Simulation summary

We ran PBEsol on Sc3C2Br in P-3m1, no. 164 (on the lattice of Sc3C2Cl) and found that its electron effective mass is 0.26 mₑ. When Sr2HgB2O6 in R-3m, no. 166 (-2% biaxial strain in the (0001) plane) is calculated with LAK, the electron effective mass is 0.40 mₑ. We ran LDA+U on rutile tin(IV) oxide in P42/mnm, no. 136 and found that its electron effective mass is 0.14 mₑ. As measured, it has an electron mass of 0.3 m_e (density-of-states). When BiAlO3 in R3m, no. 160 (-3% biaxial strain in the (0001) plane, other dimensions held) is calculated with PBE, the electron effective mass is 0.29 mₑ. When Ta3VO10 in Amm2, no. 38 (+3% shear strain between [001] and [100]) is calculated with PBEsol (remark: doubtful), the electron effective mass is 1.46 mₑ. We ran mBJ on ScBiAl2O6 in R3, no. 146 (+0.8% uniaxial strain along [0001]) and found that its electron effective mass is 0.77 mₑ. We ran r²SCAN on luzonite Ga3AlAs4 (+2.4% biaxial strain in the (001) plane) and found that its electron effective mass is 0.06 mₑ. When 1T-hafnium(IV) sulfide in P-3m1, no. 164 (+2.25% shear strain between [1-100] and [0001]) is calculated with LAK (remark: doubtful), the electron effective mass is 0.60 mₑ. We ran LDA+U on Sr3VMnO8 in R3m, no. 160 and found that its electron effective mass is 1.70 mₑ. We ran PBEsol on TiSiO4 (titanium orthosilicate) in Fmmm, no. 69 (remark: doubtful) and found that its electron effective mass is 1.31 mₑ. We ran PBE on GaPSe4 in I-4, no. 82 (-1.2% biaxial strain in the (001) plane) and found that its electron effective mass is 0.78 mₑ. When Al3P2As in Imm2, no. 44 is calculated with PBE+D3 (remark: doubtful), the electron effective mass is 0.32 mₑ. We ran PBE+D3 on SnCO4 in P21, no. 4 and found that its electron effective mass is 0.46 mₑ. We ran GFN1-xTB (tight binding) on moissanite-6H (carborundum) (+1.5% biaxial strain in the (0001) plane) and found that its electron effective mass is 0.62 mₑ. In experiments on unstrained SiC (6H, P63mc), the electron mass is 0.61 m_e. We ran PBE on ScPb2NbO6 in Pmm2, no. 25 (-1% biaxial strain in the (010) plane) (remark: doubtful) and found that its electron effective mass is 0.78 mₑ. We ran PBE+D3(BJ) on NaScTe2 in I4/mcm (at 1 GPa) and found that its electron effective mass is 0.60 mₑ. We ran PBE on ZrGeSi2O8 in P3, no. 143 and found that its electron effective mass is 0.76 mₑ. We ran PBE on La2Y2Lu2O9 in P3m1, no. 156 (+2.4% uniaxial strain along [0001], other dimensions held) and found that its electron effective mass is 1.98 mₑ. When PbZn4Se5 in R3m is calculated with PBE, the electron effective mass is 0.92 mₑ. We ran PBE on Ga5P2As3 in R3m, no. 160 (-4.5% biaxial strain in the (0001) plane, other dimensions held) (remark: doubtful) and found that its electron effective mass is 0.07 mₑ. When CaTiO3 in Pm-3m (on the lattice of PbTiO3) is calculated with GLLB-SC, the electron effective mass is 0.78 mₑ. When AgLi7O4 in Cm, no. 8 is calculated with rev-vdW-DF2, the electron effective mass is 0.64 mₑ. We ran PBE on LaLuAl2O6 in P-3m1 (+2.25% biaxial strain in the (11-20) plane) and found that its electron effective mass is 0.38 mₑ. When AlScSi2O7 in C2, no. 5 is calculated with PBE, the electron effective mass is 1.81 mₑ.